First-principles data

r2SCAN meta-GGA predicts that Fe5Co6Si(123) surface in #71 has a surface energy of 2.55 J m⁻².